When a surface Si atom (bonded to 3 Si, and to O of the adsorbate; 0.4 Å below the adsorbate-free surface's top heavy atom) beside reacted Si(OEt)4 (split into C6H15O3Si (on Si) and C2H5O (on Si)) on p(2×2) asymmetric-dimer reconstruction of clean Si(100) (coverage 0.85 × 10¹⁴ cm⁻²) is calculated with r2SCAN ΔSCF on r2SCAN+rVV10 geometries (remark: its lab check passed, but had no case like this; other products may be lower), the Si 2p3/2 core-level binding energy (CLBE, from the surface's pre-adsorption vacuum level, aligned to one measured peak) is 105.60 eV, the Si 2p3/2 CLS relative to the substrate component is 1.35 eV, the Si 2p3/2 XPS shift due to initial-state effects, measured from the substrate's own peak is 1.16 eV and the Si 2p3/2 XPS shift due to final-state effects, measured from the substrate's own peak is 0.19 eV.
When a Si atom (in C4H12NSi; bonded to N and 2 C, and to O of the surface) of the adsorbed product of the step O-H* + SiMe2(NMe2)2 → O-SiMe2(NMe2)* + HNMe2 on amorphous SiO2 with 4.1 OH per nm² (coverage 0.69 per nm²) is calculated with HSE06 ΔSCF on r2SCAN+rVV10 geometries (remark: its lab check passed, but had no case like this; one small patch, and a learned potential made the glass; the surface is metastable, as it has a lower form; the product may have lower forms), the Si 2p3/2 core-level binding energy (CLBE, from the surface's pre-adsorption vacuum level, aligned to one measured peak) is 107.18 eV and the Si 2p3/2 CLS relative to the substrate component is -1.73 eV.
We ran r2SCAN ΔSCF on r2SCAN+rVV10 geometries on a surface Si atom (bonded to 4 Ni and Si, and to Cr of the adsorbate; 0.2 Å above the adsorbate-free surface's top heavy atom) beside reacted Cr(CO)6 (split into C5CrO5 (on Ni and Si) and CO (on Ni)) on clean NiSi(010) slab (Miller indices referred to the Pnma cell with b shortest) (coverage 0.89 × 10¹⁴ cm⁻²) (remark: its lab check passed, but had no case like this; the thin slab distorts; the surface is metastable, as it has a lower form; other products may be lower) and found that its Si 2p3/2 binding energy (referenced to the Fermi level, calibrated to one measured line) is 99.46 eV, its Si 2p3/2 CLS relative to the substrate component is -0.10 eV, its Si 2p3/2 XPS shift due to initial-state effects, measured from the substrate's own peak is 0.11 eV and its Si 2p3/2 XPS shift due to final-state effects, measured from the substrate's own peak is -0.21 eV.
We ran PBEsol ΔSCF on r2SCAN+rVV10 geometries on a Si atom (in Cl2H2NSi; bonded to N and 2 Cl, and to N of the surface) of the adsorbed product of the step N-SiCl3* + NH3 → N-SiCl2(NH2)* + HCl (earlier: SiCl4 binds at N-H and loses Cl as HCl) on (0001) face of beta-Si<sub>3</sub>N<sub>4</sub> bearing 6.0 NH<sub>2</sub> and 6.0 NH species per square nanometre (coverage 0.67 × 10¹⁴ cm⁻²) (remark: its lab check passed, but had no case like this; the product may have lower forms) and found that its Si 2p3/2 core-level binding energy (CLBE, from the surface's pre-adsorption vacuum level, aligned to one measured peak) is 106.25 eV and its Si 2p3/2 CLS relative to the substrate component is 1.70 eV.
When a Si atom (in H2ISi; bonded to 2 H and I, and to Ta of the surface) of reacted SiH2I2 (split into H2ISi (on Ta) and I (on Ta)) on clean c-TaN(100) with a distorted structure (coverage 0.65 × 10¹⁴ cm⁻²) is calculated with RPBE ΔSCF on r2SCAN+rVV10 geometries (remark: its lab check passed, but had no case like this; the thin slab distorts; the surface is metastable, as it has a lower form; the slab is probably too thin, so it may be 0.4 eV off; other products may be lower), the Si 2p3/2 binding energy (referenced to the Fermi level, calibrated to one measured line) is 100.13 eV.